Calculated properties

barium strontium calcium oxide (Ba$_{4}$SrCaO$_{6}$) [C2/m, monoclinic] was studied in DFT (PBEsol) (remark: doubtful: the cell and its end members may not have kept one structure), where its energy relative to the composition-weighted average of Ba$_{2}$SrO$_{3}$ and Ba$_{2}$CaO$_{3}$ in their Immm forms equals 2.554 meV per atom.